Computed values

crystal; symmetry; case; theory; result
alpha-Al2O3; -; Zr_Al–H_i pair, charge state 0, C3 symmetry; RPBE at r2SCAN's lattice; H–Zr bond length at the defect 1.731 Å
monoclinic ZrO2; P21/c; Al on Zr's site next to interstitial H, charge -2, C1 symmetry; HSE06 at r2SCAN's lattice; "d_min(H–Zr) at the defect (72-atom host supercell, 1 k-point) 1.951 Å; mean bond length d_Al–O from the defect Al to its 4 nearest O atoms (72-atom host supercell, 1×1×1 k-mesh) 1.878 Å"
HfZrO4; Pc, no. 7; Sc_Hf–H_i pair, polar orthorhombic phase, alternating Hf and Zr (001) layers, charge state -2, C1 symmetry; PBEsol at r2SCAN's lattice; H–Zr bond length at the defect 1.972 Å